First-principles data

With rSCAN, we obtain for GaAl$_2$AsSb$_2$ in No. 44 an electron effective mass of 0.17 m_0.
Calculations on Hf2ZrSnSi4O16 in P-4m2 with PBEsol yield an electron effective mass of 0.60 m_0.
With PBE, we obtain for PbCdSe$_2$ in No. 31 (remark: doubtful) an electron effective mass of 0.25 m_0.
Calculations on Na$_2$CrO$_4$ in No. 63 with r2SCAN (remark: doubtful) yield an electron effective mass of 3.40 m_0.
With r2SCAN+D3(BJ), we obtain for a 2D sheet of BiSbS$_3$ in No. 12 (2 monolayers) an electron effective mass of 0.16 m_0.
With PBEsol, we obtain for SiGe$_3$N$_4$O$_2$ in No. 1 an electron effective mass of 0.37 m_0.
Calculations on InGaSSe in No. 186 with r2SCAN+D3(BJ) yield an electron effective mass of 0.15 m_0.
Calculations on a sheet of Zn2PBr in R3m (1 layer) with PBE+D3(BJ) yield an electron effective mass of 0.24 m_0.
Calculations on Ge$_4$SnSiN$_8$ in No. 6 with optB88-vdW yield an electron effective mass of 0.26 m_0.
Calculations on CsRbB$_2$C$_{14}$ in No. 44 with PW91 yield an electron effective mass of 0.10 m_0.
With vdW-DF-cx, we obtain for Sr$_4$Zr$_2$SnPbO$_{12}$ in No. 83 an electron effective mass of 0.38 m_0.
With r2SCAN+rVV10, we obtain for spinel Y$_2$CdSe$_4$ an electron effective mass of 0.20 m_0.